Calculated properties

At the r²SCAN+rVV10+SOC level, Nb3Se2Te4 (P3m1) (at 2 GPa) shows a calculated band gap E$_g$ of 0.00 eV.